DFT results

Q: What does DFT-PBEsol give for the (110) Fe4CoPd2Ni surface (P4mm, #99) (9.4 Å thick film)?
A: The magnetic moment per atom is 1.81 Bohr magnetons per atom.

Q: What does DFT-HSE06 give for the (11-20) RaCd2P2 surface (P-3m1, #164) (8.8 Å thick film)?
A: The CBM depth below vacuum is 2.86 eV.

Task: estimate the DFT-PBEsol result for CrRu2 (C2/m, #12).
Answer: lowest optical phonon frequency at Γ (imaginary shown as negative) 138.3 cm^-1

Q: What does r2SCAN+SOC give for the (010) SrPt2InSb surface (P21/m, #11) (4.5 Å thick film)?
A: The E_vac − E_F is 3.16 eV.

Q: What does rVV10 give for Zr5P2Se4 (C2/m, #12)?
A: The electronic density of states near the Fermi level (within about 0.4 eV) is 0.377 states/eV per atom.

Q: What does MS-B86bl give for neutral antisite platinum on the silicon sublattice (site 2 of 3) in Ca2RuPt3Si4 (P-4m2, #115) (simulation box of 30 atoms)?
A: The electronic density of states near the Fermi level (within about 0.4 eV) is 0.389 states/eV per atom.

Q: What does DFT-HSE06 give for a selenium-on-sulfur substitution (site 2 of 3) in a sheet of W2S3Te (Se doping level: 16.7%)?
A: The calculated largest energy gap near the Fermi level is 2.090 eV and the calculated energy gap between occupied and unoccupied states is 2.090 eV.

Task: estimate the MS-PBEl result for a nitrogen-on-oxygen substitution (site 2 of 4) in Sc2ZnO4 (R3m, #160) (site fraction 1/16) (remark: doubtful: it includes the strain energy of another functional's geometry).
Answer: substitution energy 5.56 eV

Task: estimate the PET-MAD-S 1.6 (machine-learned potential) result for an aluminum-on-gallium substitution in SrIn6Ga2 (P4/mmm, #123) (site fraction 1/8).
Answer: substitution energy 0.35 eV

Q: What does DFT-HSE06 give for the (101) surface of La3Ti2N6 (I4/mmm) (11.6 Å film)?
A: The calculated energy gap is 0.00 eV.

Task: estimate the DFT (LDA) result for a two-dimensional crystal of AgInP2Se6 (P-31c, #163) (thickness of 4 layers).
Answer: calculated energy gap 0.57 eV

Task: estimate the PBEsol+DMFT result for a manganese-on-tungsten substitution (site 1 of 3) in W2N3 (Cm, #8) (site fraction 1/12).
Answer: long-time d-shell moment in the paramagnet (maximum over sites) 0.319 μ_B and highest instantaneous on-site magnetic moment of the d electrons 1.845 μ_B

Task: estimate the r2SCAN+SOC result for a neutral platinum vacancy (site 2 of 4) in Pt2S3Se (P3m1, #156) (36-atom simulation cell, with respect to the elemental phases) (remark: doubtful: it includes the strain energy of another functional's geometry).
Answer: E_form 3.93 eV

Task: estimate the PBEsol+D3 result for Ca4CuAg3Te4F4 (I-42m, #121).
Answer: m_e* 0.21 m_e

Task: estimate the DFT (LDA) result for Rh3Ni4 (I4/mmm, #139).
Answer: magnetic moment per atom 0.45 Bohr magnetons per atom

Task: estimate the PET-MAD-S 1.6 (machine-learned potential) result for a scandium-on-titanium substitution in TiS (P-6m2, #187) (site fraction 1/18).
Answer: substitution energy -0.83 eV